* monoclinic-phase HfO2(001) capacitor with Ti3AlC(001) electrodes, added Y atom (bonded to 6 O at 2.16 to 2.46 Å and 1 Al at 3.41 Å; 2.9 Å into the monoclinic HfO2(001) from the electrode's outer plane) at Y on Hf's site (2.9 Å into the monoclinic HfO2(001) from the electrode's outer plane) in a stack: PBEsol ΔSCF on r2SCAN geometries (remark: atoms' shifts narrowly missed their lab check; one small model of the interface; the stack's own moments are left out; a final state screened by an electron from the metal, up to 1 eV under the poorly screened one; the oxide's binding energies are probably too high) Fermi-referenced Y 3d binding energy of the solid minus the vacuum-referenced value for YF3 gas -8.35 eV